First-principles data

Compound  Symmetry  Case  Theory  Remark  Result
Cd7S4Te3  Imm2  -  r²SCAN  -  formation energy -0.68 eV per atom
InSc2YN4  Cmmm  +0.5% (001) biaxial strain  HSE  -  computed band gap 1.83 eV
Ag2MgTe2  P-3m1  -  vdW-DF3-opt2  -  formation energy -0.32 eV per atom
ordered PbSi0.25Ge0.75  P3m1  -2.25% (10-10) biaxial strain  SevenNet-0 (machine-learned potential)  -  energy relative to the unstrained cell 3.205 meV/atom; mean in-plane stress, positive in tension -0.655 GPa
SrCuBiF  P4/nmm  -  HSE  -  computed band gap 0.00 eV
Ag4ZrY  Cmmm  -  GGA-PBEsol  -  resistivity at 300 K 23.8 μΩ cm
Fe2CuAl3  P4/mmm  -0.75% uniaxial strain along [110]  GGA-PBEsol  -  lattice constant a 2.888 Å; lattice constant c 8.508 Å; density 5.995 g/cm³; mean distance to the nearest neighbour 2.444 Å; shortest distance from Al to its first shell of neighbours 2.407 Å; longest distance from Al to its first shell of neighbours 3.086 Å
AlLu  Pm-3m  -0.8% uniaxial deformation along [001]  GGA-PBEsol  without LO-TO splitting  highest zone-center phonon frequency 241 cm⁻¹